Bi$_2$ScInO$_6$ (R3, rhombohedral) by DFT-r2SCAN => maximum e$_{33}$ over all directions 4.61 C/m², effective d$_{33}$ along the optimum direction 89.0 pC/N, maximum shear piezoelectric charge constant 167 pC/N, magnitude of the hydrostatic piezoelectric strain constant 33.4 pC/N, largest longitudinal open-circuit electric field per unit uniaxial stress 125 mV m/N, highest electromechanical coupling constant K² (thickness mode) 39.6 %
half-Heusler TiIrAs by DFT-r2SCAN => maximum e$_{33}$ over all directions 0.47 C/m², effective d$_{33}$ along the optimum direction 2.8 pC/N, maximum shear piezoelectric charge constant 4.8 pC/N, magnitude of the hydrostatic piezoelectric strain constant 0.0 pC/N, largest longitudinal open-circuit electric field per unit uniaxial stress 13.0 mV m/N, highest electromechanical coupling constant K² (thickness mode) 0.4 %
SrLaVO$_4$ (I4mm, tetragonal) by r2SCAN+U and HSE06 => maximum e$_{33}$ over all directions 0.46 C/m², effective d$_{33}$ along the optimum direction 3.0 pC/N, maximum shear piezoelectric charge constant 7.4 pC/N, magnitude of the hydrostatic piezoelectric strain constant 0.7 pC/N, largest longitudinal open-circuit electric field per unit uniaxial stress 13.3 mV m/N, highest electromechanical coupling constant K² (thickness mode) 0.4 %
As$_2$Te$_2$O$_9$ (Cc, monoclinic) by DFT-r2SCAN => maximum e$_{33}$ over all directions 0.39 C/m², effective d$_{33}$ along the optimum direction 9.8 pC/N, maximum shear piezoelectric charge constant 14.2 pC/N, magnitude of the hydrostatic piezoelectric strain constant 4.6 pC/N, largest longitudinal open-circuit electric field per unit uniaxial stress 68.5 mV m/N, highest electromechanical coupling constant K² (thickness mode) 1.8 %
Sr$_2$Ca$_2$SbAsO (I4mm, tetragonal) by r2SCAN+rVV10 and r2SCAN => maximum e$_{33}$ over all directions 0.65 C/m², effective d$_{33}$ along the optimum direction 8.2 pC/N, maximum shear piezoelectric charge constant 8.0 pC/N, magnitude of the hydrostatic piezoelectric strain constant 3.9 pC/N, largest longitudinal open-circuit electric field per unit uniaxial stress 51.0 mV m/N, highest electromechanical coupling constant K² (thickness mode) 2.9 %
YInSe$_3$ (P3m1, trigonal) by r2SCAN+rVV10 and r2SCAN => maximum e$_{33}$ over all directions 0.71 C/m², effective d$_{33}$ along the optimum direction 18.0 pC/N, maximum shear piezoelectric charge constant 15.2 pC/N, magnitude of the hydrostatic piezoelectric strain constant 15.2 pC/N, largest longitudinal open-circuit electric field per unit uniaxial stress 198 mV m/N, highest electromechanical coupling constant K² (thickness mode) 13.1 %
Na$_3$Sr$_3$GaP$_4$ (P6$_3$mc, hexagonal) by r2SCAN+rVV10 and r2SCAN => maximum e$_{33}$ over all directions 0.40 C/m², effective d$_{33}$ along the optimum direction 6.3 pC/N, maximum shear piezoelectric charge constant 7.2 pC/N, magnitude of the hydrostatic piezoelectric strain constant 0.0 pC/N, largest longitudinal open-circuit electric field per unit uniaxial stress 45.0 mV m/N, highest electromechanical coupling constant K² (thickness mode) 1.4 %
ZnAl2GeN4 (I-42m) by DFT-r2SCAN => maximum e$_{33}$ over all directions 0.48 C/m², effective d$_{33}$ along the optimum direction 1.4 pC/N, maximum shear piezoelectric charge constant 2.7 pC/N, magnitude of the hydrostatic piezoelectric strain constant 0.0 pC/N, largest longitudinal open-circuit electric field per unit uniaxial stress 18.0 mV m/N, highest electromechanical coupling constant K² (thickness mode) 0.7 %
dithallium pentasulfide (P2$_1$2$_1$2$_1$, orthorhombic) by r2SCAN+rVV10 and r2SCAN => maximum e$_{33}$ over all directions 0.03 C/m², magnitude of the hydrostatic piezoelectric strain constant 0.0 pC/N, highest electromechanical coupling constant K² (thickness mode) 0.0 %, largest squared electromechanical coupling factor for thickness-shear vibration 0.4 %, maximum effective transverse piezoelectric coefficient e$_{31}$,f 0.17 C/m², maximum thin-film energy harvesting figure of merit 0.2 GPa
Ag$_3$PdF$_7$ (Cm, monoclinic) by DFT-r2SCAN => maximum e$_{33}$ over all directions 0.48 C/m², effective d$_{33}$ along the optimum direction 25.2 pC/N, maximum shear piezoelectric charge constant 53.7 pC/N, magnitude of the hydrostatic piezoelectric strain constant 5.2 pC/N, largest longitudinal open-circuit electric field per unit uniaxial stress 200 mV m/N, highest electromechanical coupling constant K² (thickness mode) 4.6 %
Na$_6$MnSe$_4$ (P6$_3$mc, hexagonal) by r2SCAN+rVV10 and HSE06 => maximum e$_{33}$ over all directions 0.37 C/m², effective d$_{33}$ along the optimum direction 13.6 pC/N, maximum shear piezoelectric charge constant 16.6 pC/N, magnitude of the hydrostatic piezoelectric strain constant 3.1 pC/N, largest longitudinal open-circuit electric field per unit uniaxial stress 168 mV m/N, highest electromechanical coupling constant K² (thickness mode) 4.2 %
InAlTe$_3$ (Cc, monoclinic) by r2SCAN+rVV10 and r2SCAN => maximum e$_{33}$ over all directions 0.21 C/m², effective d$_{33}$ along the optimum direction 4.8 pC/N, maximum shear piezoelectric charge constant 9.3 pC/N, magnitude of the hydrostatic piezoelectric strain constant 2.7 pC/N, largest longitudinal open-circuit electric field per unit uniaxial stress 50.6 mV m/N, highest electromechanical coupling constant K² (thickness mode) 0.9 %
Ag$_2$CdSiTe$_3$S (Cm, monoclinic) by r2SCAN+rVV10 and r2SCAN => maximum e$_{33}$ over all directions 0.25 C/m², effective d$_{33}$ along the optimum direction 6.0 pC/N, maximum shear piezoelectric charge constant 9.4 pC/N, magnitude of the hydrostatic piezoelectric strain constant 0.9 pC/N, largest longitudinal open-circuit electric field per unit uniaxial stress 60.3 mV m/N, highest electromechanical coupling constant K² (thickness mode) 0.9 %
Ag3Sn2Si3P6 (I-43m) by DFT-r2SCAN => maximum e$_{33}$ over all directions 0.07 C/m², effective d$_{33}$ along the optimum direction 0.7 pC/N, maximum shear piezoelectric charge constant 1.2 pC/N, magnitude of the hydrostatic piezoelectric strain constant 0.0 pC/N, largest longitudinal open-circuit electric field per unit uniaxial stress 3.2 mV m/N, highest electromechanical coupling constant K² (thickness mode) 0.0 %
AuAsO4 (I-4) by DFT-r2SCAN => maximum e$_{33}$ over all directions 0.26 C/m², effective d$_{33}$ along the optimum direction 4.0 pC/N, maximum shear piezoelectric charge constant 9.3 pC/N, magnitude of the hydrostatic piezoelectric strain constant 0.0 pC/N, largest longitudinal open-circuit electric field per unit uniaxial stress 65.3 mV m/N, highest electromechanical coupling constant K² (thickness mode) 1.0 %
BaSrMgTeO$_6$ (F$\bar{4}$3m, cubic) by DFT-r2SCAN => maximum e$_{33}$ over all directions 0.35 C/m², effective d$_{33}$ along the optimum direction 1.7 pC/N, maximum shear piezoelectric charge constant 3.0 pC/N, magnitude of the hydrostatic piezoelectric strain constant 0.0 pC/N, largest longitudinal open-circuit electric field per unit uniaxial stress 11.3 mV m/N, highest electromechanical coupling constant K² (thickness mode) 0.3 %